Computed values

HSE predicts that interstitial H near the interface of amorphous SiO2 on amorphous InGaZnO4 (0.9 Å into the amorphous InGaZnO4 from interface 1, bonded to 1 O at charge +1, bonded to 2 Ga at charge -1) (remark: one site in one model; one charge is only metastable; this method missed its lab check) has a transition level above valence band of amorphous InGaZnO4 (+1/0) of 5.87 eV, a transition level below conduction band of amorphous InGaZnO4 (+1/0) of -3.25 eV, a transition level above valence band of amorphous SiO2 (+1/0) of 6.25 eV, a transition level below conduction band of amorphous SiO2 (+1/0) of 1.22 eV, a transition level above valence band of amorphous InGaZnO4 (+1/-1) of 3.77 eV and a transition level below conduction band of amorphous InGaZnO4 (+1/-1) of -1.15 eV. HSE gives substitutional N on an O site with added F near the amorphous Al2O3/amorphous InGaZnO4 interface (a-InGaZnO4 side of interface 1, d = 6.5 Å) (remark: one site in one model; one charge is only metastable; the glass itself may hold the carrier; includes a wider rearrangement of the stack; this method missed its lab check) a transition level above valence band of amorphous InGaZnO4 (0/-1) of 2.92 eV.